Simulation summary

When Pca2_1 ZrO₂:Ge with 6.25% Ge on the cation sublattice and 1.56% uncompensated O vacancies on the O sublattice (at zero stress, one Zr₃₀Ge₂O₆₃ SQS realization, spatially uniform switching, roles of polar and spacer layers exchanged) is calculated with DFT-LDA (remark: not checked against measurements), the barrier height for polarization switching is 30.8 meV per formula unit, the energy of the polarization-reversed state with respect to the starting state, for a fixed dopant arrangement is 21.1 meV per formula unit and the spontaneous polarization Ps (half the switched charge along c) is 47.6 μC/cm2. When gaseous BH3(PH3)⁻ (doublet, in loosely held pieces, anion of: trihydrido(phosphine)boron) is calculated with ωB97X-D3(BJ) (remark: the ion is at best metastable), the Hirshfeld partial charge on boron is -0.23 e and the Hirshfeld spin population on the B atom is 0.16. We ran r2SCAN meta-GGA on manganese on a rhodium site at a coherent twin boundary (CTB) on (111) in cubic metallic rhodium in Fm3̄m (remark: not checked against measurements) and found that its E_seg at the site nearest the fault plane, negative for binding is -0.048 eV and its segregation energy at the lowest-energy site near the fault (negative = bound) is -0.066 eV. When the gas-phase ion-pair formation e⁻ + InMe2(NHMe) → InMe2⁻ + NHMe⁺ (rearranged) + e⁻ is calculated with r²SCAN-D4//ωB97X-D3(BJ) (remark: not checked against measurements), the thermodynamic threshold (T = 0 K) is 7.71 eV.